First-principles data

[PBE0-D3(BJ)/SMD//B3LYP-D4] splitting of the Si–F bond in Si(SiH3)3–F (a cluster mimicking Si after halogen-based etching) by molecular water under aqueous conditions, in neat water with 4 additional explicit waters, associative route (remark: this method missed its lab check): ΔGRC relative to isolated reactants (T = 25 °C) = 25.9 kJ mol⁻¹, Gibbs free energy of the first intermediate (adduct) relative to the separated reactants at 25 °C = 38.2 kJ mol⁻¹, Gibbs free energy of the second intermediate (adduct) relative to the separated reactants at 25 °C = 75.1 kJ mol⁻¹, ΔG(separated reactants → product complex) at 25 °C = 25.1 kJ mol⁻¹
[PBEsol ΔSCF on r2SCAN geometries] Ti3AlC(001)/amorphous HfO2/Ti3AlC(001), O atom (bonded to 4 Hf at 2.04 to 2.56 Å; 3.2 Å from the defect's centre; 4.5 Å into the amorphous HfO2 from the electrode's outer plane) at F on O's site (1.8 Å into the amorphous HfO2 from the electrode's outer plane) in a stack (remark: atoms' shifts narrowly missed their lab check; one small model of the interface; the stack's own moments are left out; the oxide's binding energies are probably too high): Fermi-level-referenced O 1s binding energy (calibrated with one measured line) = 531.26 eV
[r2SCAN+rVV10] MFM capacitor at V = 0 (film: Pca21 Hf0.5Zr0.5O2 (001), both electrodes: W (110)), 8 cation monolayers, chemically ordered alloy, epitaxially strained bcc W, ideal abrupt monodomain, nonpolar reference cubic fluorite, P up from the bottom to the top electrode, single interstitial H between cation planes 7 and 8 (from the bottom), one per 79 Å² of cell area, charge-neutral, planes counted from the interface P points away from (the bottom) (remark: not checked against measurements): cation–anion polar displacement along the film normal in cation plane 2 = 0.28 Å, cation–anion polar displacement along the film normal in cation plane 3 = 0.29 Å, cation–anion polar displacement along the film normal in cation plane 4 = 0.30 Å, cation–anion polar displacement along the film normal in cation plane 5 = 0.30 Å, cation–anion polar displacement along the film normal in cation plane 6 = 0.30 Å, cation–anion polar displacement along the film normal in cation plane 7 = 0.32 Å
[LAK on r2SCAN geometries] amorphous indium zinc oxide with an atomic In:Zn ratio of 1:1, O atom (bonded to 2 In and 3 Zn; to 2 In and 2 Zn without the defect; 3.10 Å from the defect) at interstitial H (charge +1; as a hydroxyl; nearest metals In at 2.6 Å, In at 2.7 Å, In at 2.8 Å, Zn at 3.0 Å and In at 3.1 Å) (remark: such values missed their lab check; a learned potential made the glass): ¹⁷O quadrupolar coupling constant C_Q = 0.80 MHz
[optB88-vdW on rev-vdW-DF2 geometries] unmodified MgO (100) surface, ordered monolayer of the carboxylic acid C5H10O2 (R-COOH → RCOO* + H*, R = butyl, H* on a surface anion) (remark: this kind of calculation missed its lab check): grafting density σ with minimum energy per molecule (σ = 3.25, 3.79 or 4.55) = 4.55 molecules/nm²
[HSE06 (partly with r2SCAN force constants) + T-matrix and Boltzmann transport] wurtzite GaN, Li dopant on a Ga site, charge state 0, 2 unpaired spins, defect concentration 1e20 cm⁻³ (remark: the same calculation in r2SCAN missed its lab check; leaves out scattering by the defect's spin or reorientation; the change in the bonds probably reaches beyond the atoms calculated; from a small supercell, whose images affect the defect strongly; rough, as its distortion may be an artifact of one k-point): in-plane (⊥ c) lattice thermal conductivity at 300 K = 89.7 W/(m K), lattice thermal conductivity along the c axis at 300 K = 91.5 W/(m K)
[r2SCAN-D4/SMD//B3LYP-D4 with 12 explicit outer waters] the aqueous equilibrium [Bi(C4H5O6)(H2O)7]²⁺ ⇌ [Bi(C4H4O6)(H2O)5]⁺ + 2 H2O + H⁺, ligand, in any protonation state: L-tartrate (remark: the same calculation in ωB97M-V/SMD missed its lab check; the method's mean absolute error on like measurements is 2.6 log units): ionisation constant pKa at 25 °C = -2.8
[TASK on r2SCAN geometries] 4H-SiC (P63mc) with a substitutional Se concentration of 1.3×10²¹/cm³ (2.78% of C lattice sites), periodic array of neutral dopants, hexagonal site beside 4 Si, at the undoped r2SCAN lattice, site symmetry m, no SOC (remark: not checked against measurements; another form is close in energy, and other methods may prefer it; the conduction band edge is ill-defined): ΔE of the lowest split CBM level (doped minus undoped) = -0.876 eV, CB-edge spectral weight in the lowest split level = 31 %, change in energy on doping of the second-lowest level arising from the conduction band edge splitting = -0.032 eV, Bloch spectral weight of the next-to-lowest level of the split CB edge = 49 %, doping-induced shift of the third-lowest sublevel of the split conduction band edge = 0.464 eV, spectral weight of the third-lowest level into which the conduction band edge splits = 13 %
[harmonic transition-state theory on rev-vdW-DF2] the reaction AlCl3* → AlCl2* + Cl* on Al-terminated θ-CuAl2(001) precovered with 2.2 hfac per nm², 1.83 nm² cell, hfac: hexafluoroacetylacetonate (remark: this method missed its lab check on clean surfaces' barriers; the surface itself rearranges; counts from the reactant's rearranged layer; the search may have missed a lower arrangement of the layer; may be too fast, as any rise to the separated fragments isn't counted): log₁₀ of the reaction probability per gas-surface collision at 300 °C, without blocking by the layer = 0.0
[DFT (r2SCAN)] amorphous phase of In-Ga-Zn-O with 3:1:2 cation stoichiometry, O atom (bonded to 1 In, 1 Ga and 1 Zn; 2.91 Å from the defect) at an O vacancy holding one H (charge -1; as H on metal; the missing O was bonded to 1 In and 3 Zn; nearest metals Zn at 1.7 Å, Zn at 1.9 Å, In at 2.0 Å, Zn at 2.1 Å and Zn at 3.3 Å) (remark: not checked against measurements; a learned potential made the glass; it may ionize in a larger cell; metals trap two of the electrons, and in HSE06 such forms are almost never as stable as charge +1; without the cell's charged background, about 0.2 eV higher per unit of positive charge; with the core hole its sign may differ): initial-state chemical shift of the O 1s binding energy from its mean in the defect-free film = 0.22 eV, initial-state O 1s core-level binding energy shift relative to the same atom in the defect-free structure = 0.30 eV
[rev-vdW-DF2//r2SCAN+rVV10] Ge(100)-(2×1), with one Cl on each dimer atom, after adsorbing 3.1 O per nm², reaction H2O(g) → O(surface) + H2(g), 1.28 nm² cell (remark: r2SCAN+rVV10 missed its lab check on metals; a rebuilt layer, which a real surface needn't reach): mean energy of reaction for building up this coverage from zero = 0.14 eV
[rev-vdW-DF2] Q³ α-cristobalite SiO2(101) surface (4.9 SiOH nm⁻²), band of the Si-O stretch of OH bonded to Al and Si (one mode per cell) at the reacting site after the step O-SiMe3* + AlMe3 → O-AlMe2* + SiMe4 (earlier: SiMe3(NMe2) binds at O-H and loses NMe2 as HNMe2), A_cell = 1.6 nm² (remark: such values missed their lab check in r2SCAN+rVV10; the product may have lower forms; less sure, as it couples to atoms that were held): harmonic vibrational frequency = 799 cm-1
[rev-vdW-DF2] bare hexagonal La2O3(0001), band of the Mo-Cl stretch of Cl bonded to Mo (mixed with the La-O stretch of O bonded to La and Mo; one mode per cell) at the reacting site after the step MoO2Cl2 → MoO2Cl* + Cl*, 1.2 nm² cell (remark: the product may have lower forms): bond length averaged over the stretching bonds = 2.290 Å
[HSE06 on r2SCAN geometries] amorphous phase of In-Ga-Zn-O with 2:1:3 cation stoichiometry, O atom (bonded to 2 In and 2 Zn at 1.92 to 2.12 Å), pristine structure from quench run 3 (remark: such values missed their lab check; a learned potential made the glass): ¹⁷O quadrupolar coupling constant C_Q = 3.91 MHz
[r2SCAN+rVV10] CHF3 adsorbed on bare Si0.5Ge0.5(100), with buckled dimers (p(2×2)), coverage 0.82 per nm², intact (remark: this method missed its lab check; one random arrangement of the alloy): adsorbate binding energy Eb (more negative = stronger binding) = -0.27 eV
[r2SCAN ΔSCF on r2SCAN+rVV10 geometries] W(110) with one threefold-site O atom per two top-layer W atoms (2×1 periodicity), N atom (in H3N2; bonded to 2 H and N, and to W of the surface) of the adsorbed product of the step N2H4 → NHNH2* + H* (N2H4 dissociates at a bond to H), at a coverage of 0.88/nm² (remark: not checked against measurements; the product may have lower forms): vacuum-referenced N 1s binding-energy shift (work function of the adsorbate-free surface added) vs. gas-phase N2H4 (N bonded to 2 H and N) = -0.08 eV, initial-state term of ΔEB(N 1s) relative to N bonded to 2 H and N in gaseous N2H4 (adsorbate-free work function φ added to the surface EB) = 3.37 eV, core-hole relaxation part of the work-function-corrected ΔEB(N 1s) w.r.t. N attached to 2 H and N in gas-phase N2H4 (adsorbate-free surface's φ added) = -3.45 eV
[r2SCAN on r2SCAN+rVV10 geometries] clean TiN(100) slab, Cl atom (bonded to Ti of the surface) of the adsorbed product of the step ZrCl4 → ZrCl3* + Cl*, at a coverage of 0.86/nm² (remark: the product may have lower forms): ground-state partial charge on Cl from Bader analysis = -0.69 e, Cl Bader charge (core-hole state, incl. hole charge) = -0.01 e, increase in the adsorbate's Bader electron population with the core hole (an overestimate of the charge transfer) = 0.50
[rev-vdW-DF2//r2SCAN+rVV10] bare (-111) surface of monoclinic ZrO2, reaction WF5* → WF4* + F* (further dissociation; following WF6 → WF5* + F*; the grafted W is bonded to two O of the surface), lateral cell area of 1.33 nm² (remark: not checked against measurements): energy of the products relative to the reactants = -0.10 eV, energy of reaction to the product, lowest-energy site found = -0.82 eV
[hybrid DFT (HSE06)] diamond (C), Li substitutional, spin-polarized, total moment 1 μB at charge state -2 and 0 μB at charge state -3 (remark: an unsure charge correction; such values missed their lab check): spectral width of the emission at T = 0 K (e⁻ capture, initial q = -2) = 0.35 eV, full width at half maximum of the emission band at 0 K for hole capture at charge -3 = 0.26 eV
[DFT (r2SCAN)] Mo (Im-3m), free-standing 1.18 nm thick (111) film, 13 atomic layers, with 5.8 F atoms/nm² adsorbed in an ordered layer on the top face: relaxed interlayer distance between layers 1 and 2 from the top = 0.737 Å, relaxed interlayer distance between layers 2 and 3 from the top = 0.888 Å, relaxed interlayer distance between layers 3 and 4 from the top = 0.867 Å
[binary-encounter-Bethe (BEB) theory on G0W0 levels//ωB97X-D3(BJ)] gaseous Sn(OH)(OiPr), name: hydroxo(isopropoxo)tin (remark: not checked against measurements): Maxwellian electron-impact ionization rate coefficient at Te = 2 eV = 3.8e-16 m³/s, Maxwellian electron-impact ionization rate coefficient at Te = 3 eV = 3.2e-15 m³/s, Maxwellian electron-impact ionization rate coefficient at Te = 5 eV = 2.2e-14 m³/s, Maxwellian electron-impact ionization rate coefficient at Te = 10 eV = 1.1e-13 m³/s
[r2SCAN+rVV10] wurtzite-type ZnO containing Al at 12.5% of cation sites and charge-balancing cation vacancies at 6.25% of cation sites, stress-free, one Zn39Al6O48 SQS, homogeneous ferroelectric reversal along the path through the layered-hexagonal nonpolar reference: ½ΔP on switching, c-axis component = 83.4 μC cm⁻², mean anion–cation relative displacement = 1.193 Å, effective charge per anion over the polarisation reversal path = -1.99 e
[rev-vdW-DF2] C2H2(ads) → 2 CH(ads) on Ni2Al3(10-11) with Al termination: dTS(C–C) of the breaking bond = 2.14 Å, modulus of the imaginary harmonic frequency of the transition structure on a rigid slab = 372 cm-1, net adsorbate charge at the transition state from Bader analysis = -3.12 e, ZPE correction to the forward barrier = -0.08 eV
[hybrid DFT (HSE06)] interstitial H near the Al2O3/InP(001) interface, the InP being In-terminated, 1.5 Å into the InP from interface 2, the lower cation-terminated (001) face of InP against Al2O3, bonded to 1 P at charge +1, bonded to 2 In at charge -1 (remark: one site in one model): total spin magnetic moment (q = -1) = 0.00 Bohr magnetons, shortest bond distance from the H atom, to a neighbouring In, charge state -1 = 2.022 Å, net atomic charge on the H atom from IAO population analysis, charge state -1 = -0.24 e
[LAK on r2SCAN geometries] amorphous In-Ga oxide (In:Ga = 1:5), O atom (bonded to 1 In and 2 Ga; 3.69 Å from the defect) at an O vacancy holding two H (charge +2; as one H on metal and a hydroxyl; the missing O was bonded to 3 Ga; nearest metals Ga at 1.9 Å, Ga at 1.9 Å, Ga at 3.1 Å, Ga at 3.8 Å and Ga at 3.9 Å) (remark: such values missed their lab check; a learned potential made the glass): ¹⁷O quadrupolar coupling constant C_Q = 6.04 MHz
[r2SCAN ΔSCF] amorphous phase of In-Ga-Zn-O with 5:1:6 cation stoichiometry, metal atom (of those within 4 Å) whose 1s level changes most at interstitial H (charge +1) (remark: not checked against measurements; a learned potential made the glass; some sites include a lasting rearrangement of the glass): 1σ spread of the In 3d core-level binding-energy shift over 13 sites where that atom is In = 0.28 eV
[PBEsol on rescaled r2SCAN geometries] IrO2 (iridium oxide) (No. 136), argon trapped by the oxygen vacancy, Ar adjacent to 3 Ir and 6 O (remark: not checked against measurements): interstitial Ar–vacancy binding energy without zero-point correction (positive = attractive) = 3.65 eV, Ar–vacancy binding energy (relative to interstitial Ar, positive for attraction, with r2SCAN ZPE correction) = 3.66 eV
[DFT (r2SCAN)] ZrN (zirconium nitride) (No. 225), helium trapped by the nitrogen vacancy, He adjacent to 3 Zr and 3 N: q_Bader(He) = -0.15 e, Bader atomic volume of helium = 4.2 Å³
[HSE06+D3(BJ)//r2SCAN+rVV10] Sn4 cluster adsorbed on Si(111) with 1 ML H (H to top Si atom ratio of 1:1), lowest total energy among the structures sampled, no cluster-surface reaction (remark: the same calculation in r2SCAN+rVV10 missed its lab check; the intact adatom is only metastable; rests on an intact structure that is metastable against reacting with the surface; the flat form isn't level): per-atom dissociation energy of the supported cluster into isolated adatoms = 1.55 eV
[hybrid DFT (HSE06)] wurtzite AlN with Fe on 8.33% of the cation sites, stress-free, one quasi-random Al44Fe4N48 cell, single domain (remark: the same calculation in r2SCAN+rVV10 missed its lab check): piezoelectric coefficient d33 = 5.4 pm/V, piezoelectric coefficient d31 = -2.2 pm/V, piezoelectric coefficient d15 = -2.5 pm/V, effective piezoelectric coefficient d33,f of a clamped film along c = 4.01 pm/V
[PBEsol on HSE06 geometries] beta-Ga2O3, Sr dopant on a Ga site, charge +1, spin 1, on the Ga site with 6 O at a mean 2.00 Å, about Cs symmetry, nucleus: Ga with 6 O at 1.93 to 2.08 Å, 4.11 Å from the atom with the most spin, mean of 2 alike (remark: a lower, rearranged state exists): ⁶⁹Ga quadrupole coupling constant = 17.4 MHz, local spin population from Voronoi analysis = 0.002 electrons
[DD-r2SCAN] 4H-SiC, Ge dopant on a Si site paired with a Si antisite on the C site, hexagonal Si site plus cubic (k) C site, M(q = +1) = 1 μ_B, M(q = 0) = 0 μ_B (remark: the same atoms are lower as another defect; such values missed their lab check): spectral width of the emission at T = 0 K (e⁻ capture, initial q = +1) = 0.40 eV